Calculated properties

We ran DFT (LDA) on CuPdNi$_2$ in P2/m, No. 10 and found that its calculated E$_g$ is 0.0 eV.

When In$_4$GaP$_4$Sb in Imm2, No. 44 (at 3 GPa) is calculated with DFT-HSE06, the calculated E$_g$ is 1.0 eV.

We ran DFT (LDA) on GaB$_2$P$_2$Sb in P3m1, No. 156 and found that its calculated E$_g$ is 0.2 eV.

We ran DFT-HSE06 on MgAgAs-type TiPtGe (+1% uniaxial strain along [001]) and found that its calculated E$_g$ is 1.6 eV.

When CdGaSbSe in R3m (-3% biaxial strain in the (0001) plane) is calculated with rSCAN, the calculated E$_g$ is 0.4 eV.

When Cu$_5$Ga in Cmmm, No. 65 (+2% biaxial strain in the (001) plane, other dimensions held) is calculated with DFT-HSE06, the calculated E$_g$ is 0.0 eV.

We ran DFT-HSE06 on Al4NP2As in P-4m2 (on the lattice of Ga4NP2As) and found that its calculated E$_g$ is 1.6 eV.

When Be$_3$Hg$_3$S$_4$Se$_2$ in P3m1, No. 156 is calculated with B3PW91, the calculated E$_g$ is 0.9 eV.

When ScAl$_3$N$_4$ in Amm2, No. 38 (at 5 GPa) is calculated with ωB97X, the calculated E$_g$ is 9.2 eV.

We ran DFT-r2SCAN on B2CS in I-42d and found that its calculated E$_g$ is 1.6 eV.

We ran DD-RSH-CAM on γ-InSe (+1.5% shear strain between [1-100] and [0001]) and found that its calculated E$_g$ is 1.5 eV. In experiments on unstrained InSe (γ, R3m), the band gap is 1.26 eV (single crystal, 300 K, direct).

When Cd$_2$SO in P$\bar{4}$m2, No. 115 is calculated with r²SCAN0, the calculated E$_g$ is 1.9 eV.

When CuAu$_2$In in P4/mmm, No. 123 is calculated with r²SCAN+rVV10, the calculated E$_g$ is 0.0 eV.

When MgSiP$_2$O$_8$ in C2/m, No. 12 is calculated with DFT-PBEsol, the calculated E$_g$ is 4.8 eV.

When HfPt$_2$Cu in P4/mmm, No. 123 is calculated with DFT-HSE06, the calculated E$_g$ is 0.0 eV.

We ran HSE06@PBE on antifluorite Na2Se in Fm-3m and found that its calculated E$_g$ is 2.9 eV.